Simulation summary

Li<sub>3</sub>TlTiS<sub>4</sub> (No. 215), interstitial S | r2SCAN+rVV10 with HSE06 band edges | ZPL position for hole capture by a center of charge -2 2.40 eV | lattice relaxation energy for hole capture by the -2 charge state 0.57 eV | peak photon energy emitted if hole capture by the -2 charge state is radiative 1.83 eV | PL band width W(300 K) for hole capture by the -2 state 0.42 eV
Zn<sub>2</sub>SnSiN<sub>4</sub> (No. 31), vacant Sn site, chemical potentials set by the host's decomposition products | r2SCAN with HSE06 band edges | defect formation energy ΔH<sub>D</sub>,q (q = -3, E<sub>F</sub> = E<sub>V</sub>) 11.99 eV | defect formation energy ΔH<sub>D</sub>,q (q = -4, E<sub>F</sub> = E<sub>V</sub>) 14.60 eV
anticotunnite lithium oxide(001) surface, top layer Li, then O, from the bulk band edges | HSE | E<sub>vac</sub> − E<sub>CBM</sub> -2.94 eV
PaHfSe<sub>4</sub> (No. 12) | r2SCAN+rVV10 | calculated E<sub>g</sub>^dir 0.34 eV | bandgap calculated with spin–orbit coupling (SOC) 0.17 eV
LiTbSe<sub>2</sub> (No. 166), Mn incorporated on the Li sublattice, under the most favorable growth conditions for the defect | r2SCAN with HSE06 band edges (remark: further charges may be stable) | defect formation energy ΔH<sub>D</sub>,q (q = +1, E<sub>F</sub> = E<sub>V</sub>) -1.70 eV
LaOs4B4 (P42/n), (001) surface, ending in Os2B2 over La | r²SCAN | half the trace of the surface stress tensor (tensile positive) 2.8 N/m
HfO2 (Pca21), N on O's site next to Si on Hf's site | r²SCAN | binding energy (N<sub>O</sub><sup>3+</sup> + Si<sub>Hf</sub><sup>0</sup> → (N<sub>O</sub>–Si<sub>Hf</sub>)<sup>3+</sup>, > 0 is attractive) 2.26 eV | binding energy (N<sub>O</sub><sup>1+</sup> + Si<sub>Hf</sub><sup>0</sup> → (N<sub>O</sub>–Si<sub>Hf</sub>)<sup>1+</sup>, > 0 is attractive) 1.28 eV | binding energy (N<sub>O</sub><sup>1-</sup> + Si<sub>Hf</sub><sup>0</sup> → (N<sub>O</sub>–Si<sub>Hf</sub>)<sup>1-</sup>, > 0 is attractive) 0.36 eV
AsSF (No. 11), vacant F site | HSE (remark: further charges may be stable) | (1+/0) defect level above the top of the valence band 1.35 eV | (1+/0) defect level below the bottom of the conduction band 2.09 eV | (0/1−) defect level above the top of the valence band 2.42 eV | (0/1−) defect level below the bottom of the conduction band 1.02 eV
Ti<sub>4</sub>InN(100) surface (No. 63), top layer Ti<sub>4</sub>InN, then Ti<sub>4</sub>InN | r²SCAN | WF 3.89 eV
orthorhombic yttrium fluoride, Ca incorporated on the Y sublattice | HSE (remark: further charges may be stable) | zero-phonon energy for electron capture at a centre of charge 0 9.21 eV | structural relaxation energy after a defect of charge 0 captures an electron 2.98 eV | average phonon energy ⟨ħω⟩ for electron trapping at a defect of charge 0 58 meV | lower-bound estimate of the Huang–Rhys parameter S for electron trapping in charge state 0 51.8 | classical electron capture barrier ΔE<sub>b</sub> (initial charge 0) 3.25 eV | photoluminescence peak energy for radiative recombination of a conduction-band electron with the defect in charge state 0 6.23 eV
Mg<sub>3</sub>ZnO<sub>4</sub>(110) surface (No. 123), top layer Mg<sub>3</sub>ZnO<sub>4</sub>, then Mg<sub>3</sub>ZnO<sub>4</sub> | r²SCAN | displacement of surface magnesium atoms away from the middle of the slab -0.04 Å | displacement of surface oxygen atoms away from the middle of the slab 0.02 Å | displacement of surface zinc atoms away from the middle of the slab 0.01 Å
PdCrTeO<sub>6</sub>(001) surface (No. 102), top layer PdO<sub>2</sub>, then Te | r²SCAN | WF 5.40 eV
SrCaSn (No. 62), Li incorporated on the Sr sublattice | HSE | (0/1−) defect level above the top of the valence band 0.01 eV | (0/1−) defect level below the bottom of the conduction band 0.66 eV
Ta5Al3C (P63/mcm), (0001) surface, ending in Ta2C over Ta3Al3 | r²SCAN | WF 3.25 eV
HgZnS<sub>2</sub> (No. 8), vacant Zn site, site at 0.75 0 0.24, multiplicity 2, Wyckoff letter a | r2SCAN with HSE06 band edges (remark: further charges may be stable) | (4+/2+) defect level above the top of the valence band 0.08 eV | (4+/2+) defect level below the bottom of the conduction band 1.44 eV | (2+/0) defect level above the top of the valence band 0.45 eV | (2+/0) defect level below the bottom of the conduction band 1.07 eV | (0/2−) defect level above the top of the valence band 0.62 eV | (0/2−) defect level below the bottom of the conduction band 0.90 eV
BABF (BaAl(BO<sub>3</sub>)F<sub>2</sub>) (No. 190), N incorporated on the O sublattice | HSE | (3+/2+) defect level above the top of the valence band 0.94 eV | (3+/2+) defect level below the bottom of the conduction band 7.36 eV | (0/1−) defect level above the top of the valence band 3.42 eV | (0/1−) defect level below the bottom of the conduction band 4.88 eV